zinc-blende CdSe, Mn-on-Cd substitution, site fraction 1/16 by PBE (remark: doubtful) -> net spin magnetic moment per cell 5 μB